Simulation summary

Task: estimate the PBE0 result for AlSc2N3 (I4/mmm, tetragonal) (+2% biaxial strain in the (001) plane, other dimensions held).
Answer: calculated min. direct gap 2.249 eV

Task: estimate the DD-RSH-CAM result for Mg2SbN3 (Cmc2_1, orthorhombic) (on the lattice of Mg2AsN3).
Answer: calculated min. direct gap 3.878 eV